First-principles data

Ba4GeP (P4/mmm), Cl-for-P substitution (ClP), 1 in 4 | GGA-PBEsol | energy of substitution -0.66 eV
Au2GaSn2 (Cmc2_1), In-for-Ga substitution (InGa), 1 in 6 | HSE06 | energy of substitution 0.08 eV
D022 Pd3Ta, Ni-for-Ta substitution (NiTa), 1 in 9 | PET-OMat-S (machine-learned potential) | energy of substitution 1.49 eV
Al2Y8Zn (P-1), La-for-Y substitution (LaY) (next to 2 Al, 10 Y and 1 Zn), 1 in 24 | r2SCAN+SOC (remark: doubtful: it includes the strain energy of another functional's geometry) | energy of substitution 0.08 eV
Rb2LaOsO6 (Fm-3m), Zr substituting for La, 1 in 4 | r2SCAN+SOC | energy of substitution 0.08 eV
Cu2GeHgS2Se2 (Fmm2), Zn-for-Hg substitution (ZnHg), 1 in 4 | PET-OMat-S (machine-learned potential) | energy of substitution -1.05 eV
BaCa2MgO8Si2 (P-3), Na-for-Ca substitution (NaCa), 1 in 6 | GGA-PBEsol | energy of substitution 4.81 eV
BMg2 (P-3m1), C-for-B substitution (CB), 1 in 18 | r2SCAN+SOC (remark: doubtful: it includes the strain energy of another functional's geometry) | energy of substitution 0.70 eV
CuO (P42/mmc), Co substituting for Cu, 1 in 16 | r2SCAN+rVV10 | energy of substitution -1.93 eV
ordered SnGe0.5Si1.5N4 (Cm), C-for-N substitution (CN) (site 1 of 6), 1 in 16 | r2SCAN+rVV10 (remark: doubtful: it includes the strain energy of another functional's geometry) | energy of substitution 3.43 eV
La2In3Al (Fmmm), Zr substituting for La (14-fold site), 1 in 12 | GGA-PBEsol | energy of substitution 1.30 eV
AlN2Zr4 (Cmcm), O-for-N substitution (ON), 1 in 8 | LDA (remark: doubtful: it includes the strain energy of another functional's geometry) | energy of substitution -1.39 eV
Co7CuTa3Ti (P3m1), Fe-for-Co substitution (FeCo) (next to 6 Co), 1 in 21 | r²SCAN (remark: doubtful) | energy of substitution 0.22 eV
Ga3Al3P5Sb (P3m1), Zn substituting for Al (site 1 of 3), 1 in 9 | HSE06 | energy of substitution 0.41 eV
Ca2Cu3Ga2 (C2/m), Zn-for-Ga substitution (ZnGa), 1 in 8 | PET-OMAD-S (machine-learned potential) | energy of substitution 0.41 eV
CdPb5Se3Te3 (P3m1), Sb-for-Te substitution (SbTe) (site 3 of 3), 1 in 12 | SevenNet-l3i5 (machine-learned potential) | energy of substitution 0.96 eV
B2 IrAl (Pm-3m), Sn substituting for Ir, 1 in 16 | GGA-PBEsol | energy of substitution 4.27 eV
C2Ga2Mo3Ti (P3m1), Mn-for-Mo substitution (MnMo) (site 2 of 3), 1 in 12 | HSE06 (remark: doubtful) | energy of substitution 0.05 eV
Hf3OZr (P1), C-for-O substitution (CO) (next to 5 Hf and 1 Zr), 1 in 6 | HSE06 | energy of substitution 3.42 eV
Fr2AlSb2 (C2/c), Pb substituting for Al, 1 in 6 | r²SCAN | energy of substitution 0.28 eV
brownmillerite Al2Ca2O5, Ta-for-Al substitution (TaAl) (4-fold site), 1 in 8 | PET-OMat-S (machine-learned potential) | energy of substitution 3.68 eV
ZrTaCSn (P-3m1), N substituting for C (next to 6 Zr), 1 in 8 | r²SCAN | energy of substitution -1.46 eV
kesterite Cu2S4SnZn, Zr-for-Cu substitution (ZrCu) (site 1 of 2), 1 in 8 | HSE06 (remark: doubtful: it includes the strain energy of another functional's geometry) | energy of substitution 0.84 eV
Al6Cu (I4/mmm), Ag-for-Cu substitution (AgCu), 1 in 5 | SOGGA11 | energy of substitution 0.39 eV
Ga4NPAs2 (Amm2), Te substituting for As, 1 in 8 | r2SCAN+rVV10 | energy of substitution 0.41 eV
majindeite (Mg2Mo3O8), In-for-Mg substitution (InMg) (6-fold site), 1 in 4 | LDA (remark: doubtful: it includes the strain energy of another functional's geometry) | energy of substitution 2.80 eV
F4HLi5 (R-3m), Zn-for-Li substitution (ZnLi) (site 2 of 3), 1 in 20 | GGA-PBEsol | energy of substitution 3.66 eV
Au8Ca3Si3 (P-1), Ag-for-Au substitution (AgAu) (site 4 of 4), 1 in 16 | r²SCAN (remark: doubtful: it includes the strain energy of another functional's geometry) | energy of substitution 0.23 eV
Au3Cu2 (I4/mmm), Fe-for-Cu substitution (FeCu), 1 in 10 | r²SCAN | energy of substitution 0.56 eV
Ge2Pd6Sb (P31m), Ga-for-Sb substitution (GaSb), 1 in 6 | BEEF-vdW (remark: doubtful: it includes the strain energy of another functional's geometry) | energy of substitution -0.84 eV
Ba2O6SnTi (Amm2), Sr-for-Ba substitution (SrBa), 1 in 6 | r2SCAN+rVV10 | energy of substitution 0.05 eV
ferroelectric LiO3Ta, Ru-for-Li substitution (RuLi), 1 in 8 | vdW-DF2 (remark: doubtful: it includes the strain energy of another functional's geometry) | energy of substitution 5.97 eV